Hf2(CN2)N2 (Immm), (103) surface
functional: r²SCAN
surface energy: 1.09 J/m2

Li4Cr5F30 (P-1), (10-1) surface
functional: r²SCAN+U+rVV10
surface energy: 0.28 J/m2